Crystal, Space group, Method, Energy of formation [eV per atom]
strontium niobium vanadium oxide SrNbVO₆, Cm, r2SCAN, -2.9
ruthenium copper antimonide Ru₂CuSb, Fm3̄m, r2SCAN+rVV10, 0.0
yttrium zirconium hydride Y₃ZrH₁₂, Imm2, r2SCAN, -0.6
magnesium iron boride MgFe₂B₂, I4/mmm, r2SCAN, -0.1